{"formula": "tin lead titanium oxide (SnPbTi₂O₆)", "sg": "I4mm", "xc": "LDA", "remark": "doubtful: it includes the strain energy of another functional's geometry", "energy of mixing from PbTiO3 and SnTiO3 in the P4mm structure [meV/atom]": -0.183}